Compound & Space group & System & Method & Remark & Result \\
\hline
dissociative electron attachment to gas-phase InF$_{3}$(C$_{2}$H$_{4}$) producing InF$_{3}$⁻ and C$_{2}$H$_{4}$ & - & - & B2GP-PLYP-D3(BJ)//ωB97X-D3(BJ) & not checked against measurements & thermochemical threshold E$_{th}$(0 K) -1.71 eV \\
bare (110)-oriented tungsten surface & - & Mo atom (bonded to 6 C) of intact adsorbed Mo(CO)6, coverage 0.88 per nm² & r²SCAN on r²SCAN+rVV10 geometries & at best metastable, as a reacted form is lower & Bader effective charge of molybdenum in the ground state 1.33 e; QTAIM charge of Mo in the presence of the core hole, including the hole's charge 0.96 e; gain in QTAIM electron population of the adsorbate due to the core hole (exaggerates the charge transfer) 0.97 \\
the reaction acac* + O* → CH3C(O)CHC(CH2)O* + OH* on Ru(10-11) & - & acac: acetylacetonate & RPBE//rev-vdW-DF2 & - & energy barrier measured from the isolated adsorbed reactants 1.19 eV \\
clean Si(001)-2×1, strained by −1.5% in its plane & - & neutral C atom on Si's site, 2.29 nm² cell & r²SCAN+rVV10 & its k-points omit Γ, so the gap may be too wide & highest occupied level of the slab (with C in the fourth atomic layer (between the dimer rows), relative to vacuum) -5.33 eV; lowest unoccupied level of the slab (with C in the fourth atomic layer (between the dimer rows), relative to vacuum) -4.71 eV; highest occupied level of the slab (with C in the fourth atomic layer (under a dimer row), relative to vacuum) -5.30 eV; lowest unoccupied level of the slab (with C in the fourth atomic layer (under a dimer row), relative to vacuum) -4.70 eV \\
tetragonal rutile tin(IV) oxide & - & Mo$_{i}$ & r²SCAN with HSE06 band edges & a lower state may be missing; less sure for a partly filled d or f shell; an unsure finite-size correction; the host's gap may be too narrow; the guest may have taken a host atom's site & transition level (5+/6+) above E$_{v}$ 0.52 eV; transition level (5+/6+) below E$_{c}$ 2.33 eV \\
bare TiN(100) & - & reaction Mo(NtBu)2(NMe2)2 → Mo(NtBu)2(NMe2)* + NMe2* (Mo(NtBu)2(NMe2)2 = bis(tert-butylimido)bis(dimethylamido)molybdenum) at a full inhibitor layer of butanethiol (bound by BuSH → C4H9S* + ½ H2; 5.6 per nm²), 1.78 nm² cell, gas at 10 Pa & transition-state theory on r²SCAN+rVV10 & not checked against measurements; a surface atom is drawn up, over an unknown barrier; from a constrained structure, not a true saddle; its electronic state is in doubt; the final products' energy is unknown; the reference layer relaxed to a lower form; with estimated vibrations & common logarithm of the net per-site reaction rate in s⁻¹ at 150 °C, competition from other reactions ignored -70.3; common logarithm of the net per-site reaction rate in s⁻¹ at 250 °C, competition from other reactions ignored -58.3; common logarithm of the net per-site reaction rate in s⁻¹ at 350 °C, competition from other reactions ignored -50.1 \\
C in-diffusion at θ-CuAl$_{2}$(001) (Al termination) & - & 1.4 C atoms/nm², from its most stable site on the surface to that up to 2.15 Å deep & rev-vdW-DF2 + harmonic transition-state theory & not checked against measurements & lg(k/s⁻¹) at 200 °C 0.4; lg(k/s⁻¹) at 300 °C 2.6; lg(k/s⁻¹) at 400 °C 4.2 \\
low-density non-crystalline InGaZnO$_{4}$ (mass density 5.53 g/cm³) & - & O atom (bonded to 2 In and 1 Ga; 2.95 Å from the defect) at interstitial H (charge -1; as H on metal; nearest metals In at 1.9 Å, In at 2.0 Å, Zn at 2.2 Å, Ga at 3.2 Å and Zn at 3.3 Å) & HSE06 on r²SCAN geometries & such values missed their lab check; a learned potential made the glass; usually not the lowest form at this charge & ¹⁷O NMR quadrupolar coupling parameter C_Q 6.71 MHz \\
splitting of a free SbH$_{2}$ molecule into neutral SbH and H fragments & - & - & ωB97M-V//ωB97X-D3(BJ) & not checked against measurements & bond dissociation energy D_0 2.63 eV \\
amorphous multicomponent oxide with In, Ga and Zn cations in a mole ratio of 2:1:1 & - & In atom (bonded to 6 O; 3.81 Å from the defect) at an O vacancy (charge 0; the missing O was bonded to 4 In; nearest metals In at 1.9 Å, In at 2.2 Å, In at 2.6 Å, In at 2.7 Å and Zn at 3.2 Å) & LAK on r²SCAN geometries & such values missed their lab check, which had only other elements; a learned potential made the glass & indium-115 quadrupolar coupling C_Q 242 MHz \\
gas-phase reaction BMe2(iBu) → BMe2 + iBu & - & - & a collision-limit estimate on ωB97M-V//PBE0-D3(BJ) & not checked against measurements & log10 of an upper bound on the high-pressure rate constant in s⁻¹ at 200 °C -26.9; log10 of an upper bound on the high-pressure rate constant in s⁻¹ at 300 °C -18.7; log10 of an upper bound on the high-pressure rate constant in s⁻¹ at 400 °C -12.9 \\
α-cristobalite SiO$_{2}$(101) slab with single (Q3) silanols at a coverage of 4.9 nm⁻² & - & surface O atom (bonded to Si, and to Ga of the adsorbate; 0.3 Å below the adsorbate-free surface's top heavy atom) beside the adsorbed product of the step O-GaEt2* + H2O → O-GaEt(OH)* + C2H6 (earlier: GaEt3 binds at O-H and loses Et as C2H6), coverage 0.61 per nm² & PBEsol ΔSCF on r²SCAN+rVV10 geometries & its lab check passed, but had no case like this; the product may have lower forms & O 1s core-electron binding energy (CEBE) from the adsorbate-free substrate's vacuum level on a scale anchored to one measured line 536.68 eV; O 1s chemical shift referenced to the substrate's own O 1s line -1.26 eV \\
adsorbate-free GaN(10-10) & - & reaction Zn (adatom) + Ga (top layer) → Zn (top layer) + Ga (adatom) (an adatom's exchange into the top layer), 1.32 nm² cell & r²SCAN+rVV10 & not checked against measurements & E$_{rxn}$ -0.11 eV \\
monoclinic ZrO2 & P21/c & Rh on Zr's site, net spin 2 μB at charge +1 and 1 μB at charge 0 & HISS & such values missed their lab check & classical (Franck-Condon) emission energy for radiative electron capture at charge +1 3.90 eV; Franck-Condon photoionization energy for electron release from charge 0 5.81 eV \\
Si(001)/nitrided SiO$_{2}$/HfO$_{2}$ stack & - & O atom (bonded to 2 Si at 1.65 to 1.67 Å and 1 Hf at 2.49 Å; 2.7 Å into the amorphous SiO2 from the SiO2/HfO2 interface nearest the channel's lower face) in a stack & HSE & one small model of the interface & oxygen partial atomic charge (IAO scheme, ground state) -0.90 e \\
hydroxylated (-111) surface of monoclinic HfO$_{2}$ with 2.3 terminal and 2.3 bridging OH groups per nm² & - & O atom (in Br2HHfO; bonded to H and Hf) of the adsorbed product of the step O-HfBr3* + H2O → O-HfBr2(OH)* + HBr (earlier: HfBr4 binds at O-H and loses Br as HBr), coverage 0.76 per nm² & r²SCAN ΔSCF on r²SCAN+rVV10 geometries & its lab check passed, but had no case like this; the product may have lower forms & O 1s core-electron binding energy (CEBE) from the adsorbate-free substrate's vacuum level on a scale anchored to one measured line 536.63 eV; O 1s chemical shift referenced to the substrate's own O 1s line 1.42 eV; initial-state contribution to the O 1s core-level shift relative to the substrate peak 0.15 eV; O 1s core-level shift from the substrate line (final-state part only) 1.27 eV \\
Al (aluminium) & - & (Ag$_{Al}$ + v$_{Al}$) complex, in the lowest form on its migration path & GGA-PBEsol & this method missed its lab check & defect relaxation volume -5.0 Å3 \\
diamond cubic Si & Fd-3m & Al on Si's site next to B on Si's site, in its lowest form at each charge & HSE & - & formation energy change ΔE$_{form}$ of the defect in charge state 0 for a -1.5% hydrostatic change in cell volume -102 meV; formation energy change ΔE$_{form}$ of the defect in charge state 0 for a +1.5% hydrostatic change in cell volume 90 meV; formation energy relative to the unstrained crystal at -2% biaxial strain in the (001) plane, most stable orientation, defect charge 0 -274 meV; ΔE$_{form}$ (-1% strain, uniaxial stress ∥ [110], q = 0, most stable orientation) -100 meV; ΔE$_{form}$ (+1% strain, uniaxial stress ∥ [110], q = 0, most stable orientation) 0 meV \\
AlN(0001) with a mixed 3:1 NH$_{2}$:NH$_{3}$ termination, one group on every top Al atom & - & reaction NH2* + Hacac → acac* + NH3 (Hacac = acetylacetone (enol)), 1.00 nm² cell & optB88-vdW//r²SCAN+rVV10 & not checked against measurements; the polar slab has an unscreened field & reaction energy including product desorption, relative to the separated reactants 0.58 eV \\
bixbyite In2O3 & Ia-3 & N on O's site next to Si on In's site, charge +1, spin 1/2, on the In site with 6 O at a mean 2.19 Å, about C1 symmetry, nucleus: Si with 4 O at 1.68 to 1.69 Å, part of the defect, 2.82 Å from the atom with the most spin & HSE & this charge is never the stable one; the isotropic part lacks core polarization & ²⁹Si A-tensor principal component of least magnitude 6.37 MHz; ²⁹Si principal hyperfine coupling constant (intermediate in magnitude) 7.29 MHz; ²⁹Si A-tensor eigenvalue of greatest magnitude 7.39 MHz \\
amorphous indium-zinc oxide (1:1 In:Zn) & - & Zn atom (bonded to 5 O at 1.96 to 2.25 Å), defect-free, quenched sample 3 & r²SCAN with semicore states & such values missed their lab check; a learned potential made the glass & nuclear quadrupole coupling constant C_Q of ⁶⁷Zn -18.0 MHz \\
free-standing single layer of 2H-MoSe$_{2}$ with one Se atom removed & - & - & HSE & such values missed their lab check & donor level (0/+) above E$_{v}$ -0.25 eV; donor level (0/+) below E$_{c}$ 2.23 eV; vacuum-aligned ε(+1/0) -5.98 eV; acceptor level (−/0) above E$_{v}$ 1.44 eV; acceptor level (−/0) below E$_{c}$ 0.54 eV; vacuum-aligned ε(0/-1) -4.28 eV \\
H_i point defect near the interface of a-ZrO$_{2}$ on a-SiO$_{2}$ & - & 1.3 Å into the amorphous SiO2 from interface 1, bonded to 1 O at charge +1, bonded to 1 Si at charge -1 & HSE & one site in one model; the H stays a proton, with its electrons on the stack's own atoms; this method missed its lab check & isotropic HFCC (29Si) of the atom with the largest spin population, charge state 0 -1089.2 MHz \\
(010) surface of NiSi (indexed in Pnma with b as the shortest axis), initially clean, following adsorption of 7.1 chlorine atoms per nm² & - & reaction 1/2 Cl2(g) → Cl(surface), 1.13 nm² cell & RPBE//r²SCAN+rVV10 & not checked against measurements; a rebuilt layer, which a real surface needn't reach; the starting surface has a lower form & mean ΔE$_{rxn}$ from zero up to this coverage -1.61 eV; mean reaction energy between 3.5 nm⁻² and this coverage -1.29 eV \\